We ran r2SCAN on YCu2Zn2 (I4/mmm) and found that its bulk elastic modulus is 97 GPa.

We ran r2SCAN on La2 O1 Sc2 (P4/mmm, tetragonal) and found that its bulk elastic modulus is 61 GPa.